* low-density amorphous InGaZnO₄ (5.24 g/cm³), O atom (bonded to 2 Ga and 1 Zn at 1.83 to 1.95 Å), sample 4, generated by quenching, no defect introduced: r²SCAN (remark: such values missed their lab check; a learned potential made the glass) quadrupole coupling C_Q of ¹⁷O 5.36 MHz, field-gradient asymmetry η 0.23